Computed values

GGA-PBEsol run on α-cristobalite SiO2(101) with 4.9 single silanols per nm², band of the O-H stretch of hydrogen-bonded OH bonded to Si (mixed with the O-H stretch of weakly hydrogen-bonded OH bonded to Hf and Si; the higher in wavenumber of 2 such; one mode per cell) at the reacting site after the step O-HfCl3* + glycol → O-HfCl2(OCH2CH2OH)* + HCl (earlier: HfCl4 binds at O-H and loses Cl as HCl), 1.6 nm² cell (remark: another conformer than in r2SCAN+rVV10; the product may have lower forms) finished: mean length of the stretching bonds = 0.985 Å